Simulation summary

| Formula | Symmetry | Case | Method | Remark | Result | expt. |
|---|---|---|---|---|---|---|
| In2S3 | R-3 | (11-20) surface, 12.9 Å film | r²SCAN | - | theoretical band gap 1.55 eV | bulk In2S3 (I41/amd): band gap 1.96 eV |
| CoNi₃Si₈ | Pm3̄m, #221 | neutral Si_Ni, 24-atom cell, μ_i = μ_i(pure element) | LDA | doubtful: it includes the strain energy of another functional's geometry | energy of formation 3.14 eV | - |